Q: What does r²SCAN give for Y at the Σ3 (112)[1-10] symmetric tilt grain boundary in bcc Mo (substituting on the most compressed Mo site, one solute atom per 0.73 nm²) (remark: this method missed its lab check)?
A: The segregation energy from a substitutional site in bulk Mo (negative if bound) is 0.11 eV.